DFT results

| Crystal | Space group | Theory | Remark | Bulk modulus B [GPa] |
|---|---|---|---|---|
| AlB<sub>3</sub>N<sub>3</sub>Sb | R3m | MACE-MPA-0 (machine-learned potential) | - | 211 |
| Hg<sub>4</sub>CdSTe<sub>4</sub> | Imm2 | PET-OMat-S (machine-learned potential) | - | 35 |
| TlK<sub>2</sub>RbCl<sub>4</sub> | P2/m | SevenNet-l3i5 (machine-learned potential) | - | 16 |
| Nb<sub>6</sub>TeSe | Pm-3 | HSE06 | - | 175 |
| In<sub>2</sub>Cs<sub>3</sub>I<sub>5</sub> | C2/m | PET-MAD-S 1.6 (machine-learned potential) | - | 10 |
| RhMnTiHf | P4mm | PBEsol | - | 199 |
| Ga<sub>2</sub>MgTe<sub>3</sub>Se | P1 | r2SCAN | - | 31 |
| Pd<sub>3</sub>CuW<sub>2</sub> | Pmm2 | PET-MAD-S 1.6 (machine-learned potential) | - | 224 |
| NbSi<sub>2</sub>C<sub>3</sub> | P3m1 | PET-OMat-S (machine-learned potential) | - | 192 |
| Zn<sub>2</sub>SrCs<sub>2</sub>S<sub>4</sub> | C2/m | SevenNet-l3i5 (machine-learned potential) | - | 23 |
| Y<sub>5</sub>Si<sub>2</sub>O<sub>12</sub> | C2/m | PBEsol | - | 175 |
| K2AgOBr | P4/mmm | GAM | - | 26 |
| AuMoTiHf | P4mm | PBEsol | - | 168 |
| Hf<sub>4</sub>Sb<sub>3</sub>AsBi<sub>4</sub> | I4mm | PBEsol | - | 88 |
| BaCu2B2 | I4/mmm | MACE-MPA-0 (machine-learned potential) | - | 68 |
| PdLaSb | F-43m | PBEsol | - | 88 |
| Cd<sub>3</sub>ZnTe<sub>4</sub> | R3m | PBEsol | - | 43 |
| Zn<sub>2</sub>Co<sub>2</sub>Si | P-3m1 | HSE06 | - | 154 |
| PtGeS | P2<sub>1</sub>3 | PBEsol | - | 154 |
| Bi2ScAlO6 | R3 | Hartree-Fock | doubtful | 102 |
| Al<sub>7</sub>La<sub>2</sub>Mg | P-4m2 | PBEsol | - | 69 |
| MoBa<sub>3</sub>O<sub>6</sub> | C2/m | PBEsol | - | 99 |
| SnTi<sub>2</sub>O<sub>6</sub> | Ima2 | rigid-ion Morse (force field) | - | 24 |
| NiHfSi | P4/nmm | HSE06 | - | 172 |
| ZnCdLi<sub>2</sub>Sb<sub>2</sub> | R3m | LDA | - | 50 |
| AgPdRhTi | Pmmm | PBEsol | - | 199 |
| AlAgNiCo | Pmm2 | PET-OMat-S (machine-learned potential) | - | 131 |
| TaZrBa<sub>2</sub>O<sub>6</sub> | Fm-3m | PET-OMAD-S (machine-learned potential) | - | 172 |
| Ru<sub>2</sub>Zr<sub>2</sub>Ca | I4/mmm | HSE06 | - | 109 |
| IrW<sub>7</sub> | C2/m | PBEsol | - | 326 |
| PdCoTi<sub>2</sub>La | I4mm | PBEsol | - | 113 |
| Ca<sub>4</sub>Cl<sub>5</sub>F<sub>3</sub> | Pm | PBEsol | - | 32 |